* CH2CH* → CH2C* + H* on Ni(111): rev-vdW-DF2 (remark: this method missed its lab check) activation barrier from the adsorbed reactant 0.31 eV
* BO* + * → B* + O* on Ru(10-15), with * a surface site: r²SCAN+rVV10//rev-vdW-DF2 (remark: the same calculation in rev-vdW-DF2 missed its lab check; the barrier may be too low, as DFT didn't follow the whole path) activation barrier from the adsorbed reactant 1.67 eV
* CHNH2_ads → CNH2_ads + H_ads on silicon-terminated TiSi2(111) with the C54 structure: optB88-vdW//rev-vdW-DF2 (remark: the same calculation in rev-vdW-DF2 missed its lab check) activation barrier from the adsorbed reactant 0.88 eV
* NH3* → NH2* + H* on Mo(110) precovered with 1.7 C6H6/nm², lateral cell area: 1.75 nm²: rev-vdW-DF2 (remark: this method missed its lab check on clean surfaces' barriers) activation barrier from the adsorbed reactant 0.65 eV, reverse activation barrier from the separately adsorbed products 1.67 eV